DFT results

The (001) surface of HfHg (P4/nmm) was studied in r2SCAN meta-GGA, where its work function equals 3.87 eV.